Relaxed structures from a DFT study of an ordered monolayer of the carboxylic acid C9H18O2 (R-COOH → RCOO* + ½ H2, R = octyl) on bare Nb(110)

They can include metastable forms, forms that only their symmetry keeps from distorting, and reference structures, such as a clean host or a free molecule. Many lattices were held, and may come from another functional. Learned potentials proposed many of the starting structures, and made any amorphous part.

A slab (18 C, 34 H, 20 Nb and 4 O atoms), relaxed in rev-vdW-DF2 with the first 10 atoms held:
76
Lattice="2.8527 8.0686 0 -3.8036 2.6895 0 0 0 36" pbc="T T F"
Nb -1.902 1.345 1
Nb -2.853 4.034 1
Nb 0 4.034 1
Nb -0.951 6.724 1
Nb 1.902 6.724 1
Nb 0 0 3.329
Nb -0.951 2.69 3.329
Nb -1.902 5.379 3.329
Nb 0.951 5.379 3.329
Nb 0 8.069 3.329
Nb -2.894 4.035 5.599
Nb -0.012 4.022 5.629
Nb 0.909 9.379 5.598
Nb -0.935 6.699 5.672
Nb 1.906 6.688 5.676
Nb -1.031 2.625 7.854
Nb -1.948 5.283 7.919
Nb 0.041 8.031 8.021
Nb 2.786 7.991 7.985
Nb 0.907 5.231 8.071
O -0.602 4.176 9.341
O 0.417 2.132 9.411
O -1.25 9.12 9.46
C 0.627 3.516 9.717
O 0.295 6.714 9.661
C 1.513 7.349 9.821
C 1.098 3.735 11.128
H -0.144 0.453 11.155
H 1.576 4.724 11.2
C 1.713 8.042 11.151
H 0.97 8.862 11.19
H -1.892 5.69 11.267
H -0.625 2.723 12.006
C 0.04 3.578 12.229
H -0.602 4.476 12.247
H 0.565 6.628 12.319
C 1.544 7.141 12.378
H -1.482 9.042 12.373
C 0.7 3.385 13.596
H -2.619 5.079 13.619
H 0.901 8.767 13.65
H -2.282 6.811 13.709
C 1.629 7.931 13.684
H -0.224 0.333 13.769
H -1.101 2.826 14.671
C -0.244 3.52 14.789
H -0.674 4.539 14.801
H 0.347 6.624 14.832
C 1.353 7.082 14.924
H 2.07 6.237 14.964
C 0.455 3.248 16.121
H -2.954 4.903 16.119
H 1.341 3.909 16.205
C 1.429 7.876 16.227
H 0.759 8.757 16.153
H 2.453 8.282 16.35
H -1.33 2.8 17.265
C -0.434 3.448 17.348
H 0.018 6.682 17.348
H -0.81 4.488 17.366
H 1.702 6.171 17.538
C 1.051 7.066 17.465
H 0.672 2.11 18.633
C 0.288 3.146 18.662
H 1.181 3.797 18.738
H 0.527 8.783 18.663
C 1.148 7.872 18.761
H 2.188 8.225 18.889
H -1.481 2.687 19.854
C -0.59 3.336 19.898
H -0.343 6.779 19.918
H -0.94 4.377 19.981
C 0.713 7.087 19.997
H 1.317 6.172 20.12
H -0.045 3.091 20.824
H 0.82 7.684 20.915

A slab (18 C, 34 H, 20 Nb and 4 O atoms), relaxed in rev-vdW-DF2 with the first 10 atoms held:
76
Lattice="2.8527 8.0686 0 -3.8036 2.6895 0 0 0 36" pbc="T T F"
Nb -1.902 1.345 1
Nb -2.853 4.034 1
Nb 0 4.034 1
Nb -0.951 6.724 1
Nb 1.902 6.724 1
Nb 0 0 3.329
Nb -0.951 2.69 3.329
Nb -1.902 5.379 3.329
Nb 0.951 5.379 3.329
Nb 0 8.069 3.329
Nb 0.015 4.02 5.631
Nb -0.962 6.746 5.61
Nb 1.901 6.773 5.62
Nb -1.896 1.346 5.663
Nb -2.82 4.013 5.655
Nb 0.942 5.44 7.805
Nb -3.78 2.691 7.992
Nb -0.848 2.709 8.032
Nb -1.802 5.402 7.963
Nb -0.035 8.16 8.05
O -1.589 7.15 9.322
O 1.427 8.959 9.421
O 0.575 2.911 9.63
O -2.388 2.994 9.567
C 0.795 4.281 9.718
C 0.253 9.706 9.802
C 0.419 4.896 11.041
H 0.671 5.974 11.013
H -0.684 4.835 11.112
C -0.209 9.402 11.203
H -0.337 8.31 11.3
H -1.209 9.857 11.327
H -1.109 1.43 12.15
H -2.018 2.955 12.185
H -1.648 6.933 12.176
C -2.12 1.858 12.293
H 0.76 3.16 12.289
C 1.055 4.225 12.268
H 0.885 5.999 13.493
C 0.632 4.921 13.561
H -0.47 4.876 13.655
C 0.198 9.582 13.682
H 0.11 8.481 13.774
H -0.835 9.976 13.778
H -1.429 7.079 14.734
H -0.782 1.648 14.765
C -1.814 2.046 14.84
H -1.727 3.147 14.757
C 1.273 4.342 14.823
H 1.02 3.267 14.909
H 1.077 6.151 15.989
C 0.833 5.073 16.092
H -0.27 5.022 16.179
C 0.447 9.749 16.201
H 0.363 8.647 16.274
H -0.591 10.135 16.259
H -0.571 1.817 17.343
H -1.528 3.307 17.33
H -1.235 7.291 17.3
C -1.609 2.204 17.394
C 1.467 4.538 17.375
H -2.573 6.15 17.482
H 1.232 6.36 18.51
C 0.998 5.284 18.625
C -2.228 1.816 18.737
H -0.105 5.221 18.689
H 0.544 8.783 18.789
H -0.413 10.267 18.78
H -0.408 1.935 19.933
C -1.439 2.33 19.939
H -1.371 3.431 19.93
C 1.619 4.759 19.919
H -1.086 7.547 19.902
H -2.419 6.382 20.066
H 1.246 5.307 20.798
H -1.906 2.031 20.89

A slab (18 C, 34 H, 20 Nb and 4 O atoms), relaxed in rev-vdW-DF2 with the first 10 atoms held:
76
Lattice="2.8527 8.0686 0 -3.8036 2.6895 0 0 0 36" pbc="T T F"
Nb -1.902 1.345 1
Nb -2.853 4.034 1
Nb 0 4.034 1
Nb -0.951 6.724 1
Nb 1.902 6.724 1
Nb 0 0 3.329
Nb -0.951 2.69 3.329
Nb -1.902 5.379 3.329
Nb 0.951 5.379 3.329
Nb 0 8.069 3.329
Nb 0.014 4.008 5.638
Nb -2.864 4.075 5.646
Nb -0.922 6.72 5.635
Nb 1.897 6.702 5.634
Nb 0.92 9.425 5.648
Nb 2.778 8.048 7.936
Nb -0.981 2.665 7.964
Nb 1.008 5.312 8.018
Nb -1.856 5.373 7.959
Nb 0.026 8.084 8.02
O -0.474 4.407 9.401
O 1.35 6.935 9.443
O 0.536 2.361 9.499
C 0.752 3.735 9.749
O -0.167 9.458 9.658
C 2.521 7.503 9.991
C 1.254 3.983 11.15
H -1.169 0.908 11.245
H 1.728 4.973 11.205
H -1.742 5.933 11.293
C 2.441 8.178 11.322
H -3.241 3.291 11.494
H -0.503 3.018 12.002
C 0.195 3.838 12.254
H -0.413 4.76 12.299
H 1.108 6.781 12.304
C 2.089 7.255 12.498
H -0.971 9.127 12.572
C 0.829 3.573 13.621
H -2.508 5.259 13.608
H 1.314 8.859 13.721
H -2.147 6.98 13.787
C 2.027 8.016 13.821
H -3.642 3.096 14.032
H -1.012 2.996 14.61
C -0.148 3.665 14.793
H -0.562 4.69 14.843
H 0.617 6.689 14.78
C 1.606 7.14 14.999
H -1.491 8.981 15.1
C 0.494 3.313 16.135
H -2.925 4.965 16.093
H 0.846 8.761 16.211
H 1.382 3.959 16.291
C 1.533 7.897 16.323
H -0.326 0.259 16.555
H -1.346 2.832 17.175
C -0.445 3.458 17.333
H 0.061 6.628 17.273
H -0.808 4.502 17.391
C 1.068 7.035 17.495
H 1.737 6.157 17.596
H 0.581 2.034 18.59
C 0.215 3.075 18.657
H 0.372 8.68 18.708
H 1.115 3.702 18.803
C 1.028 7.795 18.821
H 2.037 8.191 19.04
H -1.61 2.593 19.754
H -0.483 6.579 19.818
C -0.709 3.219 19.866
H -1.044 4.261 19.99
C 0.544 6.943 19.992
H 1.188 6.058 20.132
H -0.207 2.915 20.798
H 0.544 7.51 20.935

A slab (18 C, 34 H, 20 Nb and 4 O atoms), relaxed in rev-vdW-DF2 with the first 10 atoms held:
76
Lattice="2.8527 8.0686 0 -3.8036 2.6895 0 0 0 36" pbc="T T F"
Nb -1.902 1.345 1
Nb -2.853 4.034 1
Nb 0 4.034 1
Nb -0.951 6.724 1
Nb 1.902 6.724 1
Nb 0 0 3.329
Nb -0.951 2.69 3.329
Nb -1.902 5.379 3.329
Nb 0.951 5.379 3.329
Nb 0 8.069 3.329
Nb -2.873 4.035 5.615
Nb -0.015 4.017 5.649
Nb -0.931 6.714 5.649
Nb 1.87 6.705 5.622
Nb 0.923 9.4 5.652
Nb 2.783 8.085 7.934
Nb -1.013 2.643 8.001
Nb -1.934 5.288 7.955
Nb 0.961 5.332 7.959
Nb -0.014 7.964 8.016
O 0.489 1.736 9.357
O -1.458 7.019 9.372
O -2.412 2.282 9.541
O -0.418 4.947 9.525
C -0.236 6.329 9.747
C -3.438 3.143 10.005
C 0.176 6.676 11.154
H 0.379 7.761 11.172
H 1.137 6.17 11.36
C -3.479 3.192 11.503
H -2.44 3.406 11.824
H -1.879 6.593 11.838
H -1.637 1.331 11.909
H -0.339 2.532 11.85
H -0.857 10.24 11.861
C -0.59 1.508 12.19
C -0.875 6.33 12.222
H -0.883 5.238 12.402
H -0.556 8.175 13.284
C -0.612 7.092 13.521
C -0.404 1.373 13.702
H -3.15 4.265 13.946
H 0.386 6.823 13.921
H 2.279 8.38 13.977
H 1.13 4.377 14.175
H -2.35 2.042 14.384
H -1.109 3.308 14.393
C -1.284 2.234 14.602
C -1.668 6.889 14.606
H -1.663 5.834 14.945
H -1.458 8.867 15.446
C -1.458 7.817 15.803
C -0.997 1.934 16.073
H -1.139 0.847 16.238
H -0.45 7.646 16.23
H 0.074 2.127 16.274
H 0.286 5.12 16.469
H -2.912 2.502 16.911
C 1.296 4.976 16.903
H -1.695 3.785 16.963
C -1.839 2.694 17.093
H 1.313 3.939 17.292
H 1.472 6.989 17.66
C 1.495 5.957 18.058
C -1.483 2.302 18.528
H -1.296 8.509 18.483
H -1.614 1.209 18.641
H -0.407 2.493 18.693
H -0.57 5.954 18.759
C 0.448 5.809 19.16
H -3.374 2.8 19.497
H -2.179 4.116 19.52
C -2.3 3.023 19.598
H 0.485 4.803 19.611
H 0.598 6.543 19.968
H -1.987 2.723 20.61

A slab (9 C, 17 H, 12 Nb and 2 O atoms), relaxed in rev-vdW-DF2 with the first 6 atoms held:
40
Lattice="0.9509 5.3791 0 -3.8036 2.6895 0 0 0 36" pbc="T T F"
Nb -1.902 1.345 1
Nb -2.853 4.034 1
Nb 0 4.034 1
Nb 0 0 3.329
Nb -0.951 2.689 3.329
Nb -1.902 5.379 3.329
Nb -0.017 4.005 5.639
Nb -2.871 4.025 5.664
Nb -0.96 6.704 5.665
Nb 0.89 5.304 7.908
Nb -0.997 2.678 7.971
Nb -2.012 5.311 8.033
O -2.427 3.644 9.403
O -0.914 1.159 9.462
C 0.3 1.837 9.781
H -2.256 6.71 11.048
C 0.304 2.254 11.228
H -0.647 2.796 11.381
H -1.378 5.271 11.586
C -2.336 5.814 11.696
H -3.558 4.023 11.847
H -2.236 2.625 13.111
H 0.303 4.1 13.231
C -2.542 6.239 13.152
H -1.414 1.169 13.682
C -2.373 1.721 13.736
H -2.667 5.335 13.781
C -2.645 2.137 15.182
H -3.603 2.691 15.228
H -1.387 3.901 15.178
H -0.578 2.44 15.754
C -1.537 2.993 15.796
H -1.844 6.61 15.8
C -1.818 3.408 17.242
H -2.777 3.96 17.28
H -0.545 5.182 17.252
C -0.705 4.265 17.844
H -1.967 2.502 17.858
H 0.252 3.716 17.86
H -0.935 4.568 18.877

A slab (9 C, 17 H, 12 Nb and 2 O atoms), relaxed in rev-vdW-DF2 with the first 6 atoms held:
40
Lattice="0.9509 5.3791 0 -3.8036 2.6895 0 0 0 36" pbc="T T F"
Nb -1.902 1.345 1
Nb -2.853 4.034 1
Nb 0 4.034 1
Nb 0 0 3.329
Nb -0.951 2.689 3.329
Nb -1.902 5.379 3.329
Nb -1.88 1.363 5.644
Nb 0.013 4.043 5.665
Nb -2.842 4.058 5.656
Nb -0.933 2.719 7.983
Nb -3.781 2.812 7.977
Nb -1.879 5.455 7.955
O -2.294 3.749 9.314
O 0.426 3.034 9.609
C 0.263 1.652 9.774
H -1.25 6.695 10.945
H -3.77 2.725 11.09
C -0.059 1.135 11.152
C -1.432 1.457 11.729
H -3.065 4.168 11.843
H -1.48 2.515 12.043
H -0.767 4.86 12.504
C -0.765 5.895 12.9
H -2.921 6.133 12.974
H 0.08 5.937 13.612
C -2.062 6.121 13.671
H -2.29 4.048 14.209
H -2.044 7.116 14.156
C -2.261 5.03 14.723
H -0.608 2.505 14.96
H -1.368 4.994 15.375
C 0.297 2.473 15.597
H -3.634 3.057 16.041
H 0.32 3.436 16.142
C 0.18 1.323 16.599
H -1.979 1.409 16.909
H -2.709 3.987 17.219
C -1.049 1.399 17.501
H -1.037 2.316 18.113
H -0.146 5.918 18.188

A slab (9 C, 17 H, 12 Nb and 2 O atoms), relaxed in rev-vdW-DF2 with the first 6 atoms held:
40
Lattice="0.9509 5.3791 0 -3.8036 2.6895 0 0 0 36" pbc="T T F"
Nb -1.902 1.345 1
Nb -2.853 4.034 1
Nb 0 4.034 1
Nb 0 0 3.329
Nb -0.951 2.689 3.329
Nb -1.902 5.379 3.329
Nb -1.893 1.348 5.649
Nb -0.016 4.002 5.643
Nb -2.847 4.055 5.683
Nb -2.856 8.005 7.853
Nb -0.988 2.71 8.005
Nb -1.877 5.381 8.082
O -1.269 0.97 9.35
O -3.313 5.065 9.618
C 0.123 1.016 9.809
H 0.085 4.113 11.119
C -3.47 3.231 11.235
H -2.485 2.732 11.299
C 0.193 4.994 11.777
H -0.779 5.522 11.756
H -3.403 4.137 11.871
H -0.807 2.803 13.166
C 0.499 4.532 13.202
H -2.357 6.647 13.206
C -0.614 3.681 13.814
H -1.558 4.262 13.818
H 0.681 5.414 13.848
H -1.601 1.472 15.21
C -0.303 3.206 15.233
H -3.163 5.316 15.226
C -1.413 2.356 15.852
H -2.36 2.931 15.852
H -0.109 4.085 15.878
H -0.155 1.316 17.269
C -1.102 1.889 17.275
H -1.475 5.532 17.255
H -0.917 2.772 17.916
C -1.266 6.415 17.881
H -2.205 6.987 17.962
H -1.003 6.058 18.889

A slab (18 C, 34 H, 28 Nb and 4 O atoms), relaxed in rev-vdW-DF2 with the first 14 atoms held:
84
Lattice="-9.509 2.6895 0 -0.9509 -5.3791 0 0 0 36" pbc="T T F"
Nb -2.853 -4.034 1
Nb -9.509 -1.345 1
Nb -6.656 -1.345 1
Nb -3.804 -1.345 1
Nb -0.951 -1.345 1
Nb -7.607 1.345 1
Nb -4.754 1.345 1
Nb -7.607 -2.69 3.329
Nb -4.755 -2.69 3.329
Nb -1.902 -2.69 3.329
Nb -8.558 0 3.329
Nb -5.705 0 3.329
Nb -2.853 0 3.329
Nb 0 0 3.329
Nb -5.677 -4.01 5.62
Nb -0.952 -1.318 5.627
Nb -7.605 1.318 5.606
Nb -2.84 -4.015 5.678
Nb -9.506 -1.328 5.679
Nb -6.629 -1.341 5.661
Nb -3.791 -1.337 5.677
Nb -7.64 -2.733 7.9
Nb -1.806 -2.607 7.942
Nb -0.009 -0.027 7.947
Nb -5.607 0.091 7.887
Nb -4.825 -2.651 8.038
Nb -8.417 0.047 7.98
Nb -2.746 0.111 7.999
O -3.283 -3.582 9.375
O -1.029 -3.971 9.489
O -7.623 -1.289 9.475
O -5.297 -1.195 9.58
C -2.283 -4.558 9.771
C -6.44 -1.973 9.788
H -7.075 1.342 10.576
H -2.834 -1.237 10.797
C -6.466 -2.645 11.142
H -5.598 -3.328 11.186
C -1.403 0.339 11.199
H -0.497 -0.283 11.333
C -7.752 -3.408 11.449
H -8.584 -2.69 11.575
C -2.629 -0.483 11.585
H -3.528 0.159 11.633
H -2.238 -4.164 11.871
H -6.295 -1.866 11.911
H -8.308 -0.246 12.179
H -5.86 0.343 12.497
H -3.957 -2.671 12.569
C -6.667 1.081 12.681
H -1.554 -1.89 12.815
C -2.418 -1.204 12.92
C -7.952 0.341 13.051
H -8.748 1.079 13.27
C -3.637 -1.996 13.385
H -6.332 1.685 13.545
H -4.483 -1.303 13.555
H -2.13 -0.47 13.699
H -9.429 -1.902 13.834
H -6.969 -1.316 14.032
C -7.765 -0.579 14.258
H -4.025 1.131 14.27
H -2.566 -3.533 14.464
C -3.395 -2.823 14.648
C -9.027 -1.323 14.69
H -9.811 -0.59 14.959
C -4.633 -3.598 15.099
H -7.389 0.016 15.112
H -5.461 -2.888 15.29
H -3.053 -2.161 15.469
H -9.553 1.821 15.5
H -8.011 -3.001 15.594
C -8.787 -2.264 15.872
H -5.075 -0.491 15.986
H -2.641 0.205 16.146
C -3.455 0.926 16.346
C -9.098 2.387 16.331
H -1.294 -4.968 16.699
H -8.365 -1.684 16.715
C -4.709 0.171 16.788
H -5.524 0.87 17.039
H -8.886 1.675 17.144
H -4.047 -3.808 17.169
H -4.517 -0.452 17.676

A slab (18 C, 34 H, 28 Nb and 4 O atoms), relaxed in rev-vdW-DF2 with the first 14 atoms held:
84
Lattice="4.7545 10.7582 0 -3.8036 2.6895 0 0 0 36" pbc="T T F"
Nb -1.902 1.345 1
Nb -2.853 4.034 1
Nb 0 4.034 1
Nb -0.951 6.724 1
Nb 1.902 6.724 1
Nb 0.951 9.413 1
Nb 3.804 9.413 1
Nb 0 0 3.329
Nb -0.951 2.689 3.329
Nb -1.902 5.379 3.329
Nb 0.951 5.379 3.329
Nb 0 8.069 3.329
Nb 2.853 8.069 3.329
Nb 1.902 10.758 3.329
Nb -0.013 4.027 5.643
Nb 0.941 9.408 5.631
Nb 3.788 9.385 5.607
Nb 2.85 12.072 5.636
Nb -2.871 4.036 5.665
Nb -0.957 6.699 5.677
Nb 1.893 6.712 5.66
Nb -1 2.686 7.947
Nb 0.909 5.322 7.933
Nb 1.879 10.731 7.888
Nb 0.906 13.331 7.896
Nb -2.029 5.313 8.013
Nb 2.791 8.036 7.975
Nb 0.003 8.057 7.97
O -0.966 1.137 9.418
O -2.466 3.644 9.389
O 2.434 6.35 9.354
O 0.171 6.624 9.539
C 0.243 1.826 9.737
C 1.405 7.266 9.756
H 3.353 8.901 10.597
H 1.561 3.98 10.731
C 0.235 2.32 11.162
C 1.566 7.791 11.162
H -0.723 2.86 11.283
H 0.799 8.574 11.284
C 1.397 3.234 11.537
C 2.951 8.358 11.482
H -1.469 5.34 11.598
H -0.147 10.221 11.673
H 0.199 1.443 11.839
H 1.308 6.982 11.873
H 1.137 12.737 12.321
H 2.382 10.231 12.373
H -1.027 8.038 12.531
H 0.302 4.676 12.71
C 2.931 9.317 12.672
C 1.146 3.973 12.853
C 0.517 12.396 13.176
C -1.433 7.422 13.355
H 2.354 8.867 13.504
H 0.813 3.256 13.627
H -0.638 6.693 13.603
H 1.025 11.5 13.579
H -1.001 0.921 13.847
H -2.295 3.528 13.935
H 1.409 6.435 14.274
H 0.159 9.398 14.306
C 4.276 10.791 14.252
C 2.107 5.628 14.566
C -2.91 3.146 14.777
C -0.418 8.938 15.132
H 3.657 10.436 15.1
H -2.372 2.263 15.168
H 1.594 5.051 15.359
H 0.191 2.364 15.503
H -1.071 5.155 15.459
H 0.223 8.133 15.54
H 2.552 8.129 15.781
C -2.995 4.214 15.87
H 1.276 10.978 16.018
C 3.144 7.302 16.213
C -1.631 4.74 16.314
H 0.265 1.108 16.739
H -1.017 3.938 16.754
C 0.635 10.549 16.806
H 2.52 6.867 17.017
H -1.728 5.537 17.069
H 1.214 9.758 17.31
H 0.437 11.342 17.544

A slab (18 C, 34 H, 28 Nb and 4 O atoms), relaxed in rev-vdW-DF2 with the first 14 atoms held:
84
Lattice="4.7545 10.7582 0 -3.8036 2.6895 0 0 0 36" pbc="T T F"
Nb -1.902 1.345 1
Nb -2.853 4.034 1
Nb 0 4.034 1
Nb -0.951 6.724 1
Nb 1.902 6.724 1
Nb 0.951 9.413 1
Nb 3.804 9.413 1
Nb 0 0 3.329
Nb -0.951 2.689 3.329
Nb -1.902 5.379 3.329
Nb 0.951 5.379 3.329
Nb 0 8.069 3.329
Nb 2.853 8.069 3.329
Nb 1.902 10.758 3.329
Nb -2.869 4.031 5.626
Nb 0.016 3.99 5.615
Nb -0.917 6.669 5.648
Nb 0.923 9.408 5.639
Nb 1.917 6.691 5.677
Nb 3.737 9.428 5.659
Nb 2.805 12.103 5.663
Nb -1.9 5.301 7.847
Nb 0.969 5.223 7.923
Nb 1.785 10.746 7.943
Nb -0.995 2.631 7.959
Nb 0.024 8.03 7.975
Nb 2.746 7.986 8.01
Nb 4.677 10.767 7.957
O 2.404 6.279 9.369
O 2.28 12.503 9.351
O 0.128 6.526 9.483
O 3.273 10.455 9.521
C -1.264 1.07 9.737
C 1.351 7.172 9.777
H -0.555 3.463 10.625
H 3.38 8.56 10.918
C -0.794 1.35 11.139
H 0.179 0.835 11.229
C 1.421 7.635 11.212
H 0.705 8.471 11.29
C -0.654 2.824 11.53
C 2.796 8.076 11.726
H -2.329 5.767 11.801
H 3.268 11.599 11.835
H 1.025 6.824 11.853
H -1.574 3.162 12.04
H -0.432 9.88 12.046
C 0.561 3.063 12.43
H 2.162 9.97 12.522
H 0.172 5.185 12.594
H 0.921 12.415 12.75
C 2.67 9.058 12.892
H 0.684 2.207 13.123
H -1.251 7.612 13.21
C 0.472 4.345 13.25
C 4.002 9.44 13.54
H 1.998 8.635 13.663
H -0.345 4.241 13.991
C 1.778 4.682 13.967
H 0.632 11.245 14.043
H 3.485 11.485 14.02
H -2.585 3.039 14.497
H -1.658 6.472 14.498
H 1.229 6.719 14.451
C 3.87 10.588 14.542
H -0.094 9.173 14.809
C 1.657 5.835 14.961
C -3.382 2.877 15.252
H 3.103 10.333 15.299
H -0.023 2.285 15.504
C -0.814 8.904 15.606
H 0.931 5.561 15.752
H 1.71 12.777 15.864
C 0.302 1.434 16.131
H -1.384 4.65 16.139
H -0.389 8.015 16.11
H 2.459 8.266 16.124
C 2.873 7.365 16.605
H -0.507 1.279 16.87
C -2.206 4.485 16.856
H 0.049 10.323 17.033
H 2.203 7.099 17.439
H -1.891 3.679 17.538
H -2.319 5.406 17.451

A slab (18 C, 34 H, 28 Nb and 4 O atoms), relaxed in rev-vdW-DF2 with the first 14 atoms held:
84
Lattice="-9.509 2.6895 0 -0.9509 -5.3791 0 0 0 36" pbc="T T F"
Nb -2.853 -4.034 1
Nb -9.509 -1.345 1
Nb -6.656 -1.345 1
Nb -3.804 -1.345 1
Nb -0.951 -1.345 1
Nb -7.607 1.345 1
Nb -4.754 1.345 1
Nb -7.607 -2.69 3.329
Nb -4.755 -2.69 3.329
Nb -1.902 -2.69 3.329
Nb -8.558 0 3.329
Nb -5.705 0 3.329
Nb -2.853 0 3.329
Nb 0 0 3.329
Nb -2.838 -4.051 5.647
Nb -3.791 -1.321 5.633
Nb -6.674 -1.353 5.663
Nb -9.517 -1.347 5.688
Nb -0.942 -1.343 5.669
Nb -4.795 1.315 5.668
Nb -7.596 1.372 5.655
Nb -4.687 -2.731 7.839
Nb -2.898 0.014 7.8
Nb -8.518 0.024 7.862
Nb -7.647 -2.67 8.02
Nb -1.93 -2.628 7.972
Nb -0.953 -5.36 8.112
Nb -5.721 -0.066 8.088
O -6.033 -1.91 9.382
O -0.387 -1.767 9.362
O -1.245 -3.872 9.66
C -5.698 -3.296 9.74
O -5.963 1.373 9.658
C -9.559 -0.446 9.793
H -3.136 0.04 10.433
H -8.359 -2.553 10.937
C -4.947 -3.44 11.036
H -4.028 -2.829 10.971
H -7.935 0.015 11.093
C -8.926 -0.472 11.162
C -3.64 0.483 11.329
H -4.568 -0.105 11.47
C -8.787 -1.89 11.713
H -9.54 0.149 11.847
H -5.558 -3.03 11.864
H -9.791 -2.3 11.937
H -2.158 -1.724 12.086
H -2.687 -4.598 12.293
C -2.714 0.322 12.532
H -6.905 -1.528 12.704
H -6.445 1.344 12.683
C -7.9 -1.949 12.956
C -2.52 -1.134 12.952
H -3.503 -1.568 13.225
H -4.073 -4.485 13.388
C -7.728 -3.367 13.502
H -8.307 -1.291 13.747
H -0.549 -0.94 13.821
H -7.761 1.618 13.825
H -1.122 -3.402 13.855
C -1.554 -1.292 14.126
H -5.764 -3.028 14.337
H -5.266 -0.148 14.331
C -6.736 -3.452 14.661
C -1.455 -2.72 14.662
H -1.869 -0.62 14.947
H -2.465 -3.073 14.951
C -5.568 0.504 15.175
H -7.08 -2.806 15.492
H -6.529 0.094 15.542
H -9.01 0.163 15.568
H -9.642 -2.302 15.663
C -0.517 -2.851 15.863
H -3.557 0.8 15.905
H -4.059 -1.702 15.984
C -4.52 0.409 16.285
C -9.973 -1.581 16.428
H -0.841 -2.148 16.652
H -1.46 -4.593 16.774
C -4.332 -1.016 16.803
H -4.809 1.076 17.118
H -9.281 -1.655 17.281
H -5.264 -1.398 17.253
H -3.542 -1.073 17.568

A slab (18 C, 34 H, 28 Nb and 4 O atoms), relaxed in rev-vdW-DF2 with the first 14 atoms held:
84
Lattice="-9.509 2.6895 0 -0.9509 -5.3791 0 0 0 36" pbc="T T F"
Nb -2.853 -4.034 1
Nb -9.509 -1.345 1
Nb -6.656 -1.345 1
Nb -3.804 -1.345 1
Nb -0.951 -1.345 1
Nb -7.607 1.345 1
Nb -4.754 1.345 1
Nb -7.607 -2.69 3.329
Nb -4.755 -2.69 3.329
Nb -1.902 -2.69 3.329
Nb -8.558 0 3.329
Nb -5.705 0 3.329
Nb -2.853 0 3.329
Nb 0 0 3.329
Nb -3.822 -1.356 5.642
Nb -0.966 -1.358 5.609
Nb -7.606 1.33 5.63
Nb -2.893 -4.056 5.662
Nb -9.518 -1.374 5.671
Nb -6.664 -1.355 5.671
Nb -4.756 1.344 5.673
Nb -7.692 -2.73 7.944
Nb -1.95 -2.721 7.92
Nb -0.095 -0.12 7.894
Nb -8.582 0.005 7.93
Nb -4.725 -2.711 8.039
Nb -5.797 -0.056 7.957
Nb -2.885 -0.064 7.971
O -2.184 -4.387 9.321
O -6.226 -1.751 9.336
O -8.456 -1.311 9.578
O -4.447 -4.102 9.653
C -7.189 -0.735 9.726
C -3.201 -3.481 9.782
H -8.063 1.644 10.606
H -3.871 -1.079 10.852
H -5.88 0.311 11.034
H -1.807 -2.587 11.098
C -6.899 -0.12 11.072
C -2.85 -2.951 11.154
C -7.897 0.968 11.471
C -3.756 -1.833 11.656
H -8.88 0.512 11.694
H -6.876 -0.925 11.835
H -2.85 -3.807 11.862
H -4.769 -2.231 11.856
H -9.469 -1.789 12.213
H -7.369 -3.153 12.404
H -4.217 0.724 12.586
H -2.18 -0.76 12.664
C -7.405 1.791 12.659
C -3.191 -1.149 12.902
C -9.306 -2.465 13.075
H -9.347 2.488 13.322
C -4.064 -0.002 13.408
H -7.223 1.124 13.524
H -3.048 -1.893 13.709
H -5.069 -0.39 13.664
H -9.865 0.161 13.894
H -7.781 -1.258 14.022
H -5.481 -2.791 14.307
C -8.777 -1.674 14.272
H -3.425 -4.261 14.35
C -3.475 0.722 14.617
C -9.692 -0.54 14.733
H -1.178 -3.642 14.994
C -5.3 -3.512 15.128
H -8.605 -2.367 15.118
H -3.305 -0.001 15.437
H -5.346 1.473 15.408
H -0.727 -0.611 15.576
H -8.139 0.634 15.67
C -9.135 0.229 15.932
H -3.706 -2.372 16.029
H -5.793 -0.913 16.056
C -4.691 -2.778 16.323
C -0.537 -1.324 16.394
H -1.513 -1.713 16.729
C -5.578 -1.649 16.848
H -8.964 -0.476 16.767
H -4.492 -3.505 17.132
H -6.545 -2.039 17.206
H -9.605 1.928 17.233
H -5.103 -1.112 17.685
